Computed values

When P63mc InN(11-20) on F-43m GaAs(110) is calculated with r2SCAN+rVV10, the work of separation is 1.09 J/m^2, the closest atomic contact across the interface is 1.93 Å and the interface dipole Δ is -0.17 eV. When X1-La2SiO5 (10-1) with a cubic CdS (110) overlayer is calculated with r2SCAN+rVV10, the work of separation is 0.83 J/m^2, the minimum distance across the interface d_min is 2.28 Å and the interface dipole Δ is 1.21 eV.